Calculated properties

Experiment gives SiC (4H, P63mc) a defect level below the conduction band of 67 meV, or 0.067 eV (for As, donor, hexagonal site, Hall effect) and a defect level below the conduction band of 127 meV (for As, donor, cubic site). We ran r2SCAN with HSE06 band edges on As on Si's site in 24R-SiC in R3m (site 3a at 0 0 0.46) and found that its transition level ε(+/0) measured from the VBM is 2.54 eV and its transition level ε(+/0) measured down from the CBM is 0.06 eV. We ran HSE06 on a (001)-oriented surface of TeO3 in Pnna (top layer a half-occupied layer of O, then Te, from the bulk band edges) and found that its CBM depth below vacuum is 7.82 eV. When the (101) surface of BaFeNiAs2 in I-4m2 (ending in half a plane of Ba over Ni) is calculated with r²SCAN, the vacuum work function is 2.47 eV. When a missing Ag atom in AgMg2InS4 in I-42m (in the growth regime where the defect forms most readily) is calculated with r2SCAN with HSE06 band edges (remark: further charges may be stable), the formation energy at the VBM for charge state +1 is 1.57 eV, the formation energy at the VBM for charge state 0 is 1.60 eV and the formation energy at the VBM for charge state -1 is 2.15 eV.